crystal & symmetry & system & functional & remark & result \\
\hline
monoclinic ordered SnSe0.25Te0.75 & No. 13 & neutral point defect Te_Se, 32-atom cell, from the pure elements & r²SCAN & doubtful: the cells may differ in a second way, such as a distortion that only some of them made, so their differences needn't come from the stated change & formation energy 0.14 eV \\
trigonal ordered Hf0.5Zr0.5SnSe4 & No. 156 & - & r2SCAN+rVV10 & - & computed largest Eg near the Fermi energy 0.687 eV; computed occupied-unoccupied gap 0.687 eV \\
hexagonal Ti2Cu3Si & No. 194 & (10-10) surface, 8.4 Å film & HSE & doubtful: it includes the strain energy of another functional's geometry & surface energy 1.89 J/m2 \\
rhombohedral CsRbHCl & No. 160 & (11-20) surface, 9.1 Å film & SevenNet-l3i5 (machine-learned potential) & - & surface energy 0.19 J/m2 \\
rhombohedral PbSnPo2 & No. 166 & - & r²SCAN & - & volume per atom 35.8 A^3/atom \\
triclinic Ag4In2B2PSe7 & No. 1 & middle pair & r²SCAN & - & computed largest Eg near the Fermi energy 0.731 eV; computed occupied-unoccupied gap 0.000 eV \\
Pb3SnSe4 & I4/mmm & (100) surface, 12.1 Å film & HISS & doubtful: it includes the strain energy of another functional's geometry & surface energy 0.13 J/m2 \\
hexagonal Ti4Ir3 & No. 176 & - & PET-OMAD-S (machine-learned potential) & - & volume per atom 15.1 A^3/atom \\
ZrHgS2 & R-3m & - & SG4 & - & computed Eg^dir 0.452 eV \\
rhombohedral FeNi2GeO6 & No. 146 & - & GGA-PBEsol & - & electronic density of states near the Fermi level (within about 0.4 eV) 0.403 states/eV per atom; spin polarization near the Fermi level -35.37 %; largest on-site spin moment 3.686 μ_B \\
SrLa2InN & P2/m & Al substituting for In, 1 in 6 & HSE03 & - & electronic density of states near the Fermi level (within about 0.4 eV) 0.451 states/eV per atom \\
rhombohedral Pd3AuBi2Sb6 & No. 148 & neutral point defect V_Bi, 48-atom cell & optB88-vdW & - & electronic density of states near the Fermi level (within about 0.4 eV) 0.423 states/eV per atom \\
tetragonal Pt5Pd3 & No. 123 & neutral point defect V_Pd (site 2 of 2), 32-atom cell, Pt-rich & SG4 & doubtful: it includes the strain energy of another functional's geometry & formation energy 1.56 eV \\
rhombohedral Sr2SeBr2 & No. 166 & - & PET-OMat-S+D3(BJ) (machine-learned potential) & - & K0 21 GPa \\
tetragonal Ti2SiSb3 & No. 115 & point defect Bi_Sb (9-fold site), 1 in 12 & HISS+SOC & - & electronic density of states near the Fermi level (within about 0.4 eV) 0.294 states/eV per atom \\
monoclinic Sr3Ag2In9 & No. 12 & neutral point defect H_i, 28-atom cell & r²SCAN & - & electronic density of states near the Fermi level (within about 0.4 eV) 0.265 states/eV per atom \\